Compound	Space group	System	Theory	Seebeck coefficient S at T = 600 K and doping concentration 1e+18 cm⁻³ [uV/K]	Seebeck coefficient S at T = 600 K and doping concentration 1e+19 cm⁻³ [uV/K]	Seebeck coefficient S at T = 600 K and doping concentration 1e+20 cm⁻³ [uV/K]	Seebeck coefficient S at T = 600 K and doping concentration 1e+21 cm⁻³ [uV/K]
Ba3In2WO9	P-3m1	electrons	HSE06 with spin–orbit coupling	-796	-597	-398	-196